Compound	Space group	Case	Theory	Remark	Result
NbMoSe4	R3m	-	rVV10	-	density of states within about 0.4 eV of the Fermi energy 0.431 states/eV per atom
Mg3Pd	-	(11-20)-oriented film, approximately 12 Å thick, with Au on the outermost Mg sites	rev-vdW-DF2	doubtful	density of states within about 0.2 eV of the Fermi energy 0.368 states/eV per atom
La2PdCu3Al4	P-4m2	neutral vacancy on the Cu sublattice (4-fold site), 40-atom host supercell	HSE06	-	density of states within about 0.4 eV of the Fermi energy 0.508 states/eV per atom
TaWMo6	P4/mmm	neutral Ta antisite on the Mo site (site 3 of 3), 32-atom supercell, referenced to the pure elements	PET-MAD-S 1.6 (machine-learned potential)	-	defect formation enthalpy ΔH_f -0.1 eV